Simulation summary

gaseous W(iPr)Cl5⁻, doublet, anion of: pentachloro(isopropyl)tungsten by ωB97X-D3(BJ) -> W-C distance (center to ligand) 2.164 Å, shortest W-Cl distance (center to ligand) 2.318 Å, longest W-Cl distance (center to ligand) 2.391 Å, smallest C-W-Cl angle 79 degrees, largest C-W-Cl angle 160 degrees, smallest Cl-W-Cl angle 81 degrees
gaseous WMe3⁻, triplet, anion of: trimethyltungsten by ωB97X-D3(BJ) -> W-C distance (center to ligand) 2.128 Å, C-W-C angle 117 degrees